DFT results

DFT-r2SCAN run on cubic GdAu₄In in F-43m finished: heat of formation = -0.5 eV/atom
r2SCAN+rVV10 run on Fr4Sb2S5 in P2/c finished: crystallographic density Dx = 4.90 g/cm3, ΔE vs. competing phases = 11 meV per atom
DFT-HSE06 run on orthorhombic Li₂CuN in Pbcm finished: calculated lowest direct bandgap = 1.39 eV, crystallographic density Dx = 3.42 g/cm3, ΔE vs. competing phases = 45 meV per atom
rev-vdW-DF2 run on trigonal TlZnCl₄ in P-3 finished: magnetic moment = 0.0 Bohr magnetons per atom
DFT-r2SCAN run on MgPb5 in I4/m finished: V/N = 31 A^3/atom
DFT-PBE run on trigonal Li₂CaPo₂ in P-3m1 finished: heat of formation = -1.1 eV/atom
DFT-PBE run on tetragonal Ac₂Pt₂Pb in P4/mbm finished: heat of formation = -1.0 eV/atom
DFT-PBE run on cubic KPF₆ in Fm-3m finished: heat of formation = -2.8 eV/atom; vs expt.: KPF6 (phase not stated): formation enthalpy = -2337 kJ/mol
DFT-HSE06 run on rhombohedral Zn₂Mo₃O₈ in R3m finished: calculated band gap = 2.5 eV; vs expt.: Zn2Mo3O8 (P63mc): band gap = 1.9 eV
DFT-r2SCAN run on cubic Ta₃GaC in Pm-3m, spin-restricted finished: heat of formation = -0.1 eV/atom
DFT-r2SCAN run on cubic CeAu₂Sn in Fm-3m finished: magnetic moment = 0.0 Bohr magnetons per atom
r2SCAN+U fit to orders, mean field run on monoclinic CoCrO(PO₄) in C2/c, transition: Néel finished: Néel temperature in the mean-field approximation from a fit to the energies of magnetic configurations = 122 K